DFT results

S4 Si1 Th1 (I-42d); r²SCAN; binding energy of a hydrogen-like donor: 74.8 meV; orbital radius of a hydrogen-like donor: 7.2 Å; static permittivity that screens a point charge: 13.5
Ga1 Hg1 In1 P4 Sn1 (I-4); r²SCAN+rVV10; binding energy of a hydrogen-like donor: 4.0 meV; orbital radius of a hydrogen-like donor: 122.0 Å; static permittivity that screens a point charge: 14.7